Calculated properties

At the r2SCAN meta-GGA level, a Zn atom (bonded to 4 O; 3.73 Å from the defect) at an O vacancy holding one H (charge -1; as H on metal; the missing O was bonded to 1 In, 1 Ga and 2 Zn; nearest metals Ga at 1.2 Å, Ga at 1.7 Å, Ga at 2.8 Å, Zn at 3.0 Å and In at 3.3 Å) in amorphous InGaZnO4 (cooled at 3 K/ps) (remark: not checked against measurements; a learned potential made the glass; it may ionize in a larger cell; metals trap two of the electrons, and in HSE06 such forms are almost never as stable as charge +1; without the cell's charged background, about 0.2 eV higher per unit of positive charge; with the core hole its sign may differ) shows an initial-state Zn 1s core-level binding energy shift relative to the Zn average in the defect-free film of 0.00 eV and a Zn 1s binding energy shift in the initial-state approximation, relative to the same atom without the defect of -0.16 eV.